Simulation summary

the study of a defect (r2SCAN, against HSE06's band edges) run on MgSiAsP in I212121, O interstitial defect (O_i) finished: E_form (mid-gap Fermi level, growth conditions favoring the defect) = 2.42 eV, midgap interstitial formation energy E_form relative to the elemental phase = -2.23 eV
r²SCAN run on Zr2CuAl5 in P4/mmm finished: density = 4.76 g/cm3, energy above the lowest-energy combination of other phases = 22 meV per atom, atomization energy per atom = 4.66 eV atom⁻¹, total DOS at the Fermi energy = 0.26 per eV per atom
r2SCAN+U run on Mg8V5O16 in P1 finished: density = 3.98 g/cm3, energy above the lowest-energy combination of other phases = 44 meV per atom
r2SCAN+rVV10 run on chalcopyrite CdSnSb2, (103) slab finished: surface energy = 0.62 J m⁻²
r²SCAN run on Sr3Si2As4 in C2/c, neutral Si vacancy (V_Si), Si-rich finished: E_form = 2.39 eV
r²SCAN run on La17BiSc6O36 in P1, (001) slab finished: surface energy = 0.97 J m⁻²
r²SCAN run on Hf6C2N3 in P-31m, dilute limit of Ge doping finished: ΔH_sol(Ge on N site) = 1.32 eV, ΔH_sol(Ge on N site) at saturation = 3.23 eV, volume change per Ge atom substituting for N = 18.3 Å^3
r²SCAN run on AgZn2InTe4 in I-42m finished: r2SCAN electronic dielectric constant = 8.69
r2SCAN+rVV10 run on SD-Li2PO2N, (100) slab finished: surface energy = 0.71 J m⁻²
r²SCAN run on Mn2Fe3Ga3 in Pmmm finished: density = 7.80 g/cm3, energy above the lowest-energy combination of other phases = 48 meV per atom, atomization energy per atom = 3.75 eV atom⁻¹, total DOS at the Fermi energy = 0.52 per eV per atom
DD-RSH-CAM with spin-orbit coupling run on Ba2BiInSe5 in Cmc21 finished: calculated electronic band gap = 1.91 eV [measured: optical gap = 1.4 eV (powder, 298 K, diffuse reflectance)]
HSE run on BeSiAsP in I212121 finished: calculated electronic band gap = 1.49 eV
r²SCAN run on FeNiSb4 in P2/m, (010) slab finished: work function φ = 4.50 eV
r2SCAN+rVV10 run on LaNi2In2 in I4/mmm, (112) surface, no spin finished: surface energy = 1.13 J m⁻²
r²SCAN run on ZrBe8Sn7As12P4 in P1, (210) slab finished: surface energy = 0.85 J m⁻²
HSE06, as a correction to r2SCAN run on M-type GdTaO4 in C2/c, (010) surface finished: EA (HSE06) = 2.72 eV, IP_HSE06 = 8.45 eV